1. aqueous [In(NH3)3(H2O)3]³⁺ ion, octahedral, singlet: B3LYP-D4/C-PCM with no outer waters bond length d(In–N_ammonia) 2.231 angstrom, In–OH₂ distance 2.270 angstrom